According to r2SCAN, V_O-S_O in α-quartz SiO2 (charge state 0) has a QTAIM charge of a single Si atom 4.4 Å away from the defect centre of 3.23 e. According to r²SCAN on r²SCAN+rVV10 geometries, a surface Si atom (bonded to 3 Si; 2.7 Å below the adsorbate-free surface's top heavy atom; one of 2 alike) beside intact adsorbed CH2 on dimerized Si(100) (2×1) with a monolayer of H, one on each dimer atom (adsorption density 0.85 nm⁻²) (remark: at best metastable, as a reacted form is lower; a bond of the surface opens; less sure, as electrons probably drifted into a level that the hole pulls down) has a Bader charge of Si with the core hole (hole charge included) of -1.36 e and a local spin moment ms(Si) with the core hole present of 0.02 Bohr magnetons.